DFT results

## TaNi5 (P-62m), on the lattice of VNi5
PET-OMat-S (machine-learned potential) results
lowest optical phonon at the zone centre (negative if imaginary): 149.3 cm⁻¹

## RhGaS (Pmn21), -2% uniaxial strain along [010]
DFT (PBEsol) results
lowest optical phonon at the zone centre (negative if imaginary): 85.93 cm⁻¹

## Co3Si (Fm-3m)
DFT (PBEsol) results
lowest optical phonon at the zone centre (negative if imaginary): 237.4 cm⁻¹

## BaSF (C2/m)
PET-MAD-S 1.6 (machine-learned potential) results
lowest optical phonon at the zone centre (negative if imaginary): 71.90 cm⁻¹

## ordered ZnSe0.8Te0.2 (R3m)
SevenNet-0 (machine-learned potential) results
lowest optical phonon at the zone centre (negative if imaginary): 30.22 cm⁻¹

## ordered In0.5Al0.5P0.25Sb0.75 (P3m1)
PET-OMAD-S (machine-learned potential) results
lowest optical phonon at the zone centre (negative if imaginary): 28.55 cm⁻¹
mean lattice thermal conductivity at 300 K: 3.708 W/(m K)
lattice thermal conductivity across the c axis at 300 K: 4.540 W/(m K)
lattice thermal conductivity along the c axis at 300 K: 2.042 W/(m K)
mean lattice thermal conductivity at 300 K with a single isotope of each element: 3.719 W/(m K)

## AgInZrSe3 (P2_1/m)
PET-OMat-S (machine-learned potential) results
lowest optical phonon at the zone centre (negative if imaginary): 26.89 cm⁻¹

## LaSc2LuO6 (P3m1), on the lattice of LaY2LuO6
r2SCAN+D3(BJ) results
lowest optical phonon at the zone centre (negative if imaginary): 51.08 cm⁻¹
mean electronic relative permittivity: 4.503
long-wavelength refractive index (mean over directions): 2.122
birefringence (extraordinary less ordinary index): -0.038

## CuGeAsTe (R3m)
DFT (PBEsol) results
lowest optical phonon at the zone centre (negative if imaginary): 45.55 cm⁻¹

## MgBeHg2S4 (I-42m)
HISS results
lowest optical phonon at the zone centre (negative if imaginary): 45.79 cm⁻¹

## HgSbO2I (P2_1/m)
r2SCAN meta-GGA results
lowest optical phonon at the zone centre (negative if imaginary): 20.46 cm⁻¹

## B19 VPt, +4.5% uniaxial strain along [001], other dimensions held
HSE06 hybrid DFT results
lowest optical phonon at the zone centre (negative if imaginary): -74.87 cm⁻¹

## Sn3SeS5 (P3m1), +1.5% biaxial strain in the (0001) plane
HSE06+D3(BJ) results
lowest optical phonon at the zone centre (negative if imaginary): 27.21 cm⁻¹

## TaFeNiAl (F-43m), on the lattice of TaFeIrAl
HSE06 hybrid DFT results
lowest optical phonon at the zone centre (negative if imaginary): 169.2 cm⁻¹

## KNaPH (P3m1)
MACE-MPA-0 (machine-learned potential) results
lowest optical phonon at the zone centre (negative if imaginary): 79.12 cm⁻¹

## ScGa2Al2N5 (R3m), +1% biaxial strain in the (0001) plane
PET-OMat-S (machine-learned potential) results
lowest optical phonon at the zone centre (negative if imaginary): 76.08 cm⁻¹